Simulation summary

Formula; Space group; System; Functional; Remark; Result
hexagonal La₂O₃; P3̄m1, #164; C substitutional on La, total spin moment of 2 μB in the +3 charge state and 1 μB in the +2 charge state; HSE06; "the same atoms are lower as another defect; the host itself traps this carrier about as well"; "triple donor level (+3/+2) above Ev 0.47 eV; triple donor level (+3/+2) below Ec 4.77 eV"
C; Fd3̄m, #227; O at a substitutional site, total spin moment of 0 μB in the +2 charge state and 1 μB in the +1 charge state; HISS; this method missed its lab check; "double donor level (+2/+1) above Ev 0.47 eV; double donor level (+2/+1) below Ec 5.55 eV"
Cd-for-W substitution in a freestanding 2H-phase WS₂ monolayer; -; -; rev-vdW-DF2; such values missed their lab check; "double acceptor level (-1/-2) above Ev 2.08 eV; double acceptor level (-1/-2) below Ec -0.22 eV; vacuum-referenced (-1/-2) charge transition level -3.85 eV"
cobalt substituting for molybdenum next to one hydrogen adatom in free-standing monolayer 2H-MoS₂; -; -; dielectric-dependent range-separated hybrid r2SCAN; such values missed their lab check; "acceptor level (0/-1) above Ev 1.82 eV; acceptor level (0/-1) below Ec 0.93 eV; vacuum-referenced (0/-1) charge transition level -4.84 eV; double acceptor level (-1/-2) above Ev 2.80 eV; double acceptor level (-1/-2) below Ec -0.05 eV; vacuum-referenced (-1/-2) charge transition level -3.86 eV"
monoclinic ZrO₂; P2₁/c, #14; Si substitutional on Zr neighboring a Ge substitutional on Zr, most stable geometry for each charge state; r²SCAN; "its two charges lie on unlike sites or axes; not checked against measurements"; "transition level (0/-2) above Ev 3.02 eV; shift per unit pressure of the (0/-2) defect level measured from the valence band edge, ET − EV 59 meV/GPa; pressure coefficient of the depth of the (0/-2) charge transition level below the conduction band edge -58 meV/GPa"
4H-SiC; -; C monovacancy neighboring a P substitutional on C, hk configuration on the C sublattice, M = 1 μB (q = +2) and 0 μB (q = +1), metastable geometry in the +2 charge state; HISS; this method missed its lab check; "double donor level (+2/+1) above Ev 1.28 eV; double donor level (+2/+1) below Ec 2.40 eV"
Ga₃AlP₄; P4̄3m, #215; Ta substitutional on Al, atomically ordered alloy; DD-RSH-CAM; "spin-orbit coupling matters here, and is left out; less sure for a partly filled d or f shell"; "double donor level (+2/+1) above Ev 0.49 eV; double donor level (+2/+1) below Ec 1.89 eV; donor level (+1/0) above Ev 1.01 eV; donor level (+1/0) below Ec 1.36 eV"
Al on Se's site in free-standing monolayer InSe; -; -; dielectric-dependent range-separated hybrid r2SCAN; "the same atoms are lower as another defect; such values missed their lab check"; "donor level (+1/0) above Ev 1.21 eV; donor level (+1/0) below Ec 1.96 eV; vacuum-referenced (+1/0) charge transition level -5.73 eV"
GaAlSb₂; P4̄m2, #115; K substitutional on Ga, atomically ordered alloy; DD-RSH-CAM; "spin-orbit coupling matters here, and is left out; a charge may not be stable"; "acceptor level (0/-1) above Ev 0.39 eV; acceptor level (0/-1) below Ec 0.77 eV; double acceptor level (-1/-2) above Ev 0.56 eV; double acceptor level (-1/-2) below Ec 0.60 eV"
zinc blende SiGe; -; Re substitutional on Si, chemically ordered alloy, most stable configuration at every charge state; r²SCAN; not checked against measurements; "acceptor level (0/-1) above Ev 0.23 eV; shift per unit pressure of the (0/-1) defect level measured from the valence band edge, ET − EV -5 meV/GPa; pressure coefficient of the depth of the (0/-1) charge transition level below the conduction band edge -13 meV/GPa"
Bi3SbTe6; R-3m; interstitial Zn, an ordered alloy; G0W0 from r2SCAN + r2SCAN+rVV10 relaxation energies; "a lower state may be missing; spin-orbit coupling matters here, and is left out; not converged with the cell's size; not checked against measurements"; transition level (+2/0) above Ev 0.48 eV
HfZrO4; Cmmm; Re on Hf's site; HSE06; "spin-orbit coupling matters here, and is left out; less sure for a partly filled d or f shell; a charge may not be stable; the carriers may be the host's own; the host's gap may be too narrow"; "triple acceptor level (-2/-3) above Ev 5.26 eV; triple acceptor level (-2/-3) below Ec 0.10 eV"
beta-Si3N4; P63/m; Mg on Si's site next to Ti on Si's site, in its lowest form at each charge; DD-r2SCAN; "its two charges lie on unlike sites or axes; not checked against measurements"; "acceptor level (0/-1) above Ev 1.36 eV; shift per unit pressure of the (0/-1) defect level measured from the valence band edge, ET − EV 21 meV/GPa; pressure coefficient of the depth of the (0/-1) charge transition level below the conduction band edge -7 meV/GPa"
wurtzite GaN; P63mc; O on N's site next to interstitial H, net spin 0 μB at charge +2 and 1 μB at charge +1, in a metastable form at charge +2; HSE06; "one charge is never the lowest (negative U); the pair isn't bound at some charges"; "double donor level (+2/+1) above Ev 2.90 eV; double donor level (+2/+1) below Ec 0.31 eV"
InAl₃P₄; P4̄3m, #215; Cr substitutional on In, atomically ordered alloy; r2SCAN with HSE06 band edges; "less sure for a partly filled d or f shell; a charge may not be stable; the host's gap may be too narrow; this method missed its lab check"; "double acceptor level (-1/-2) above Ev 2.25 eV; double acceptor level (-1/-2) below Ec 0.15 eV"
substitutional CH at the S site in a freestanding GaS monolayer; -; -; HSE06; such values missed their lab check; "donor level (+1/0) above Ev 0.69 eV; donor level (+1/0) below Ec 2.55 eV; vacuum-referenced (+1/0) charge transition level -6.09 eV; acceptor level (0/-1) above Ev 0.93 eV; acceptor level (0/-1) below Ec 2.31 eV; vacuum-referenced (0/-1) charge transition level -5.84 eV"